## β-silicon nitride [No. 176], complex of H in an interstitial position and a C-on-Si substitution, charge -3, C1 symmetry, atom: the defect's H, with 1 C as neighbours
r²SCAN results
remark: further local modes may be missing
Einstein frequency along the stiffest axis (all other atoms fixed): 3131 1/cm
Einstein wavenumber along the intermediate principal axis (all other atoms fixed): 1377 1/cm
Einstein-oscillator wavenumber ν̃_E for one atom vibrating along its axis of smallest force constant in an otherwise rigid lattice: 1191 1/cm

## 4H-silicon carbide, complex of O in an interstitial position and a Ti-on-Si substitution, 4H polytype, charge -2, Cs symmetry, atom: the defect's O, with 3 Si and 1 Ti as neighbours
RPBE at r2SCAN's lattice results
Einstein frequency along the stiffest axis (all other atoms fixed): 658 1/cm

## α-alumina, complex of a vacancy on the O sublattice and a C-on-Al substitution, charge +1, C1 symmetry, atom: the defect's C, with 2 O as neighbours
r²SCAN results
Einstein frequency along the stiffest axis (all other atoms fixed): 944 1/cm
Einstein wavenumber along the intermediate principal axis (all other atoms fixed): 888 1/cm
Einstein-oscillator wavenumber ν̃_E for one atom vibrating along its axis of smallest force constant in an otherwise rigid lattice: 496 1/cm

## low quartz (silica), complex of H in an interstitial position and a C-on-Si substitution, charge -1, C1 symmetry, atom: the defect's H, with 1 C as neighbours
r²SCAN results
Einstein frequency along the stiffest axis (all other atoms fixed): 2872 1/cm
Einstein wavenumber along the intermediate principal axis (all other atoms fixed): 1429 1/cm
Einstein-oscillator wavenumber ν̃_E for one atom vibrating along its axis of smallest force constant in an otherwise rigid lattice: 1376 1/cm

## zinc blende gallium arsenide [No. 216], complex of H in an interstitial position and a Si-on-As substitution, charge 0, nearly C3v symmetry, atom: the defect's H, with 1 Si and 1 Ga as neighbours
r²SCAN results
Einstein frequency along the stiffest axis (all other atoms fixed): 2181 1/cm
Einstein wavenumber along the intermediate principal axis (all other atoms fixed): 284 1/cm
Einstein-oscillator wavenumber ν̃_E for one atom vibrating along its axis of smallest force constant in an otherwise rigid lattice: 279 1/cm

## beta-gallium oxide, complex of H in an interstitial position and an Al-on-Ga substitution, charge +1, at a 6-fold site of Ga, Cs symmetry, atom: the defect's Al, with 6 O as neighbours
r²SCAN results
Einstein frequency along the stiffest axis (all other atoms fixed): 438 1/cm
Einstein wavenumber along the intermediate principal axis (all other atoms fixed): 423 1/cm
Einstein-oscillator wavenumber ν̃_E for one atom vibrating along its axis of smallest force constant in an otherwise rigid lattice: 400 1/cm

## BN [F-43m], interstitial N, charge -1, D2d symmetry, atom: the defect's N, with 1 N and 2 B as neighbours
r²SCAN results
Einstein frequency along the stiffest axis (all other atoms fixed): 1282 1/cm
Einstein wavenumber along the intermediate principal axis (all other atoms fixed): 1173 1/cm
Einstein-oscillator wavenumber ν̃_E for one atom vibrating along its axis of smallest force constant in an otherwise rigid lattice: 501 1/cm

## sinoite (disilicon dinitride oxide), C-on-N substitution, charge -1, C1 symmetry, atom: the defect's C, with 3 Si as neighbours
r²SCAN results
Einstein frequency along the stiffest axis (all other atoms fixed): 1037 1/cm
Einstein wavenumber along the intermediate principal axis (all other atoms fixed): 1003 1/cm
Einstein-oscillator wavenumber ν̃_E for one atom vibrating along its axis of smallest force constant in an otherwise rigid lattice: 413 1/cm

## monoclinic hafnium oxide, complex of a W-on-Hf substitution and a C-on-O substitution, charge -1, at a 4-fold site of O, C1 symmetry, atom: the defect's C, with 1 W, 3 Hf and 4 O as neighbours
r²SCAN results
Einstein frequency along the stiffest axis (all other atoms fixed): 940 1/cm
Einstein wavenumber along the intermediate principal axis (all other atoms fixed): 561 1/cm
Einstein-oscillator wavenumber ν̃_E for one atom vibrating along its axis of smallest force constant in an otherwise rigid lattice: 522 1/cm

## monoclinic zirconia, complex of the O self-interstitial and a Ti-on-Zr substitution, charge 0, C1 symmetry, atom: the defect's O, with 1 O and 3 Zr as neighbours
r²SCAN results
remark: the structure may be metastable in r2SCAN
Einstein frequency along the stiffest axis (all other atoms fixed): 673 1/cm
Einstein wavenumber along the intermediate principal axis (all other atoms fixed): 482 1/cm
Einstein-oscillator wavenumber ν̃_E for one atom vibrating along its axis of smallest force constant in an otherwise rigid lattice: 383 1/cm

## ordered Hf₀.₅Zr₀.₅O₂ [No. 7], complex of H in an interstitial position and a Sc-on-Hf substitution, polar orthorhombic phase, Hf and Zr in alternate (001) planes, charge -2, C1 symmetry, atom: the defect's H, with 1 Zr, 1 Hf and 5 O as neighbours
r²SCAN results
Einstein frequency along the stiffest axis (all other atoms fixed): 1531 1/cm
Einstein wavenumber along the intermediate principal axis (all other atoms fixed): 1311 1/cm
Einstein-oscillator wavenumber ν̃_E for one atom vibrating along its axis of smallest force constant in an otherwise rigid lattice: 1047 1/cm

## IGZO [No. 10], complex of the O self-interstitial and a Mg-on-Zn substitution, Ga and Zn ordered in rows, charge +2, C1 symmetry, atom: the defect's O, with 2 O, 1 In and 1 Mg as neighbours
r²SCAN results
Einstein frequency along the stiffest axis (all other atoms fixed): 696 1/cm
Einstein wavenumber along the intermediate principal axis (all other atoms fixed): 531 1/cm
Einstein-oscillator wavenumber ν̃_E for one atom vibrating along its axis of smallest force constant in an otherwise rigid lattice: 316 1/cm

## diamond cubic silicon [No. 227], C-vacancy complex, charge +1, C3v symmetry, atom: the defect's C, with 3 Si as neighbours
r²SCAN results
Einstein frequency along the stiffest axis (all other atoms fixed): 655 1/cm
Einstein wavenumber along the intermediate principal axis (all other atoms fixed): 655 1/cm
Einstein-oscillator wavenumber ν̃_E for one atom vibrating along its axis of smallest force constant in an otherwise rigid lattice: 360 1/cm

## diamond-cubic germanium [No. 227], complex of a substitutional Sn atom and a substitutional Si atom, at the measured lattice, charge 0, C3v symmetry, atom: the defect's Si, with 3 Ge and 1 Sn as neighbours
r²SCAN results
Einstein frequency along the stiffest axis (all other atoms fixed): 353 1/cm
Einstein wavenumber along the intermediate principal axis (all other atoms fixed): 353 1/cm
Einstein-oscillator wavenumber ν̃_E for one atom vibrating along its axis of smallest force constant in an otherwise rigid lattice: 352 1/cm

## 2H-tungsten diselenide, complex of H in an interstitial position and H in an interstitial position, 2H polytype, at the measured lattice, charge 0, Ci but nearly C2h symmetry, atom: the other of the defect's two H, with 1 H as neighbours
r²SCAN results
Einstein frequency along the stiffest axis (all other atoms fixed): 2972 1/cm
Einstein wavenumber along the intermediate principal axis (all other atoms fixed): 569 1/cm
Einstein-oscillator wavenumber ν̃_E for one atom vibrating along its axis of smallest force constant in an otherwise rigid lattice: 436 1/cm

## wurtzite GaN [P63mc], B on Ga's site next to interstitial H, charge +1, Cs symmetry, atom: the defect's H, with 1 N as neighbours
r²SCAN results
Einstein frequency along the stiffest axis (all other atoms fixed): 3410 1/cm
Einstein wavenumber along the intermediate principal axis (all other atoms fixed): 770 1/cm
Einstein-oscillator wavenumber ν̃_E for one atom vibrating along its axis of smallest force constant in an otherwise rigid lattice: 726 1/cm

## cubic indium oxide, complex of the O self-interstitial and the O self-interstitial, charge 0, C1 symmetry, atom: one of the defect's two O, with 1 O and 2 In as neighbours
r²SCAN results
Einstein frequency along the stiffest axis (all other atoms fixed): 689 1/cm
Einstein wavenumber along the intermediate principal axis (all other atoms fixed): 505 1/cm
Einstein-oscillator wavenumber ν̃_E for one atom vibrating along its axis of smallest force constant in an otherwise rigid lattice: 221 1/cm

## hafnium silicate [No. 141], complex of H in an interstitial position and a vacancy on the Hf sublattice, charge -1, C1 symmetry, atom: the defect's O, with 1 O, 1 Si and 1 Hf as neighbours
r²SCAN results
remark: further local modes may be missing
Einstein frequency along the stiffest axis (all other atoms fixed): 693 1/cm
Einstein wavenumber along the intermediate principal axis (all other atoms fixed): 610 1/cm
Einstein-oscillator wavenumber ν̃_E for one atom vibrating along its axis of smallest force constant in an otherwise rigid lattice: 323 1/cm

## zinc-blende SiGe [F-43m], N on Si's site, an ordered alloy, charge 0, Td symmetry, atom: the defect's N, with 4 Ge as neighbours
RPBE at r2SCAN's lattice results
remark: the cell may be too small; may depend on the cell's size and k-points
Einstein frequency along the stiffest axis (all other atoms fixed): 360 1/cm

## 2H-MoS2 [P63/mmc], interstitial H, 2H polytype, at the measured lattice, charge -1, Cs symmetry, atom: the defect's H, with 1 S as neighbours
r²SCAN results
Einstein frequency along the stiffest axis (all other atoms fixed): 1789 1/cm
Einstein wavenumber along the intermediate principal axis (all other atoms fixed): 765 1/cm
Einstein-oscillator wavenumber ν̃_E for one atom vibrating along its axis of smallest force constant in an otherwise rigid lattice: 647 1/cm